{"formula": "Al₂GaTe₃", "sg": "C2/m", "xc": "r2SCAN+rVV10", "Pugh's ratio B/G": 1.64, "P-wave velocity V_P [km/s]": 3.00, "transverse sound velocity [km/s]": 1.74, "average elastic wave velocity v_m [km/s]": 1.93, "Debye temperature (Θ_D) [K]": 183, "glass limit of κ_lat [W m⁻¹ K⁻¹]": 0.36}
{"formula": "Bi₅Ca₃", "sg": "I-4m2", "xc": "r2SCAN+rVV10", "lightness in the CIE L*a*b* color space": 86, "color coordinate a*": 0.00, "b* value": 3, "colour coordinate C* (CIELAB)": 3}